(001) CaLa₂Co₂ThO₈ surface (P4/mmm, no. 123); r2SCAN; IP: 3.83 eV
TlCu2TaS4 (Ama2), (010) surface; r2SCAN; IP: 5.24 eV
MgSiO3 (P-1), (010) surface; r2SCAN; IP: 6.94 eV
(110) Sr₂AgO₃ surface (Immm, no. 71); r2SCAN; IP: 4.03 eV
(201) SnMoO₄ surface (P2₁3, no. 198); r2SCAN; IP: 6.54 eV
(100) AlTaMoO₆ surface (Cmmm, no. 65); r2SCAN+rVV10; IP: 5.49 eV
NaCuBeSnS4 (I-4), (100) surface; r2SCAN; IP: 5.32 eV
(103) Sr₃Fe₂TiO₈ surface (P4/mmm, no. 123); r2SCAN+U; IP: 5.34 eV
(0001) h-boron nitride surface (P6₃/mmc, no. 194); r2SCAN+D4; IP: 6.07 eV
Cu2B2O5 (P-1), (10-2) surface; r2SCAN+U+rVV10; IP: 6.45 eV
(103̄) MgTiGe₃O₉ surface (P1̄, no. 2); r2SCAN; IP: 7.85 eV
(120) In₄AlSbAs₄ surface (I4̄, no. 82); r2SCAN; IP: 5.10 eV